Calculated properties

According to GGA-PBEsol, TiGeO4 [P2/c, monoclinic] has a D_calc of 5.26 g/cm³.
According to PBEsol, quasi-harmonic to first order, NaB6 [Pm-3m, cubic] has an orientationally averaged linear TEC α at room temperature (GGA-PBEsol) of 5.0 10⁻⁶/K, an average linear thermal expansion coefficient from 300 to 1000 K calculated with PBEsol of 7.2 10⁻⁶/K and an average Grüneisen parameter at room temperature (PBEsol) of 0.82.
At the r²SCAN level, cotunnite-type barium chlorobromide shows a calculated Eg^dir of 4.98 eV.
At the r²SCAN level, InHBr2 [Immm, orthorhombic] shows a total magnetic moment per atom of 0.00 μB per atom.
According to r2SCAN+rVV10, Hf3V2Si3C [P6_3/mcm, hexagonal] has a D_calc of 9.44 g/cm³, a formation energy ΔEcp relative to the most competing phases of 7 meV per atom, a crystal binding energy relative to isolated atoms of 6.67 eV/atom and a N(EF) of 0.25 per eV per atom.
According to r2SCAN+rVV10, averaged at 300 K, CsLuCdTe3 [Cmcm] has an average effective mass of holes of 0.48 m_e.
According to r2SCAN+rVV10, Na3TlSe [I4/mmm, tetragonal] has a volume of 26.2 Å^3/atom.
According to r²SCAN, PtSi2 [Fm-3m, cubic] has a total magnetic moment per atom of 0.00 μB per atom.
At the r²SCAN level, RbScPb [P4/nmm, tetragonal] shows a volume of 37.8 Å^3/atom.
According to r2SCAN+rVV10, BaThN2 [P63/mmc] has a calculated Kane energy EP of the lowest direct interband transition of 0.20 eV.
At the Boltzmann equation in PET-MAD, on a structure that the potential relaxed and DFT didn't level, LiGe2As3 [Imm2] (temperature: 300, grain: 50) shows a relative weight of the Wigner coherence term in κ_lat at room temperature (BTE with an ML interatomic potential) of 0.0 %, a 4ph share of the total scattering rate of heat-carrying phonons at room temperature (phonon BTE with an ML potential) of 12 %, a phonon MFP at 50% of cumulative κL at room temperature from the Boltzmann transport equation with an MLIP of 113.4 nm and a mean phonon thermal conductivity κph at room temperature and 50 nm grain size from the Boltzmann transport equation with a machine-learned interatomic potential of 5.22 W/m·K.
At the r2SCAN+rVV10 level, KCu2NbS4 [P2] shows a D_calc of 3.29 g/cm³, a formation energy ΔEcp relative to the most competing phases of 17 meV per atom and a crystal binding energy relative to isolated atoms of 4.49 eV/atom.
At the Boltzmann equation in r2SCAN+rVV10 level, TiP2S6 [Fdd2] (temperature: 300) shows an average κL at room temperature (BTE, r2SCAN) of 2.71 W/m·K.
At the r²SCAN level, LuTc4P2 [Cmmm, orthorhombic] shows a total magnetic moment per atom of 0.00 μB per atom.
According to r²SCAN, La3LuSb2 [P-4m2, tetragonal] has an E_form of -0.98 eV/atom.
At the r²SCAN level, TiH [Fm-3m] shows an E_form of -0.36 eV/atom.